Ga3AlSb3As (Cm) | PET-OMAD-S (machine-learned potential) | lowest ω_opt(Γ) (< 0 if imaginary) 46.79 cm^-1
Al4P2AsSb (#25) | PBEsol | conduction-band effective mass 0.27 m_e